the gas-phase dissociative ionization e⁻ + As(vinyl)3 → As(vinyl)2⁺ + C2H3 + 2 e⁻ was studied in B2GP-PLYP-D3(BJ)//ωB97X-D3(BJ) (remark: not checked against measurements), where its thermochemical threshold energy at 0 K equals 10.16 eV. Al at the Σ3 (112)[1-10] symmetric tilt grain boundary (coherent twin) in bcc Mo (substituting for Mo, 8.22 solute atoms per nm²) was studied in r²SCAN (remark: the solute's site lies off the boundary plane), where its shortest Al-Mo distance equals 2.67 Å, its shortest Al-Al distance equals 2.73 Å, its Bader charge of the Al solute equals 0.98 e and its expansion normal to the boundary, relative to the clean one equals -0.07 Å. the reaction Cu(acac)2* → Cu(acac)* + acac* on Al-terminated θ-CuAl2(001) precovered with 1.1 acac per nm² (1.83 nm² cell, acac: acetylacetonate) was studied in r2SCAN+rVV10//rev-vdW-DF2 (remark: the same calculation in rev-vdW-DF2 missed its lab check on clean surfaces' barriers; the barrier may be far too high, as the path may not begin at the reactant's lowest pose; the surface itself rearranges; the clean surface's value is doubtful; it binds differently on the clean surface), where its energy of the transition state less that on the clean surface, both relative to the gas equals 0.74 eV. Within transition-state theory on r2SCAN+rVV10 with RPBE's prefactor, Si_1 on Ni(111) (remark: this method missed its lab check on barriers) is found to have a rate per path of hopping in the easiest direction (25 °C) of 4.2e+10 s⁻¹ and a rate per path of hopping in the easiest direction (100 °C) of 1e+11 s⁻¹. Within r²SCAN, a Ga atom (bonded to 4 O at 1.82 to 1.91 Å) (the lower in coupling of 2 such) in amorphous In-Ga-Zn oxide (In:Ga:Zn = 2:2:1) (defect-free, quenched sample 6) (remark: such values missed their lab check; a learned potential made the glass) is found to have a quadrupole coupling C_Q of ⁷¹Ga of 18.6 MHz and a field-gradient asymmetry η of 0.73. Within r²SCAN, interstitial Cu in amorphous Y2O3 (charge state q = +2, lowest-energy site per supercell, averaged over supercells) (remark: this method missed its lab check; a learned potential made the glass) is found to have a distance from Cu to its nearest atom of 1.89 Å. The ruthenium interstitial (Ru_i) in wurtzite zinc oxide in P63mc was studied in DD-RSH-CAM (remark: a lower state may be missing; this method missed its lab check on levels), where its zero phonon line (electron capture at charge +3) equals 2.01 eV, its relaxation energy (electron capture at charge +3) equals 0.91 eV, its mean phonon energy (electron capture at charge +3) equals 67 meV, its lower bound on the Huang Rhys factor (electron capture at charge +3) equals 13.4, its classical barrier to nonradiative capture (electron capture at charge +3) equals 0.33 eV and its emission peak if radiative (electron capture at charge +3) equals 1.10 eV. Within PBEsol + Boltzmann transport, fcc Al(111) under a thin melt-quenched SiOCH layer (layer of 52 atoms per nm², mean of 2 samples, 111 Å² surface cell) (remark: the same calculation in r2SCAN missed its lab check; a learned potential made the layer) is found to have a diffuseness 1 - p of electron scattering (share of drift momentum lost, 0 if specular) of 0.867 and an added resistivity times thickness per surface of a thick film of 7.74 μΩ cm nm. Within LAK + Boltzmann transport with a constant mean free path, orthorhombic SrIrIn4 in Pmma (relaxed using the r2SCAN functional, b the shortest axis and a the longest) (remark: the same calculation in r2SCAN missed its lab check) is found to have an apparent carrier density from the size of the mean Hall coefficient at 295 K of 0.823 ×10²² cm⁻³ and a Hall mobility at 295 K per nm of mean free path of 2.51 cm²/(V s). O vacancy with 2 added F atoms near the amorphous HfO2/amorphous InGaZn4O7 interface (at a depth of 1.0 Å in amorphous HfO2 from interface 1) was studied in r²SCAN (remark: one site in one model; shallow levels aren't counted), where its stable charge across the gap of amorphous InGaZn4O7 equals 0.00 e. A Ga atom (bonded to 5 O at 1.86 to 1.97 Å) in a-GaZnO (Ga:Zn = 1:1) (quenched sample no. 1, free of defects) was studied in LAK on r2SCAN geometries (remark: such values missed their lab check; a learned potential made the glass), where its quadrupole coupling C_Q of ⁷¹Ga equals 13.4 MHz. pyrrole adsorbed on amorphous Si3N4 with 4.3 NH2 and 4.3 NH per nm² (coverage 0.86 per nm², intact) was studied in rev-vdW-DF2//r2SCAN+rVV10 (remark: not checked against measurements; one small patch, and a learned potential made the glass; the surface is metastable, as it has a lower form), where its adsorption energy (negative if bound) equals -0.71 eV.